DFT results

| formula | symmetry | case | theory | CBM effective mass [mₑ] |
|---|---|---|---|---|
| lead tin titanium oxide (Pb2SnTiO6) | P21/c | (001) plane strained biaxially by +3% | DFT (PBEsol) | 0.49 |
| TiSnS4 | P-3m1 | +2.4% biaxial strain in the (0001) plane, other dimensions held | TPSS | 0.78 |
| ordered WS0.25Se1.75 | P3m1 | (0001) plane strained biaxially by +1.2% | DFT (PBE) | 0.47 |
| Cd5SeTe4 | Imm2 | - | DFT-LDA | 0.05 |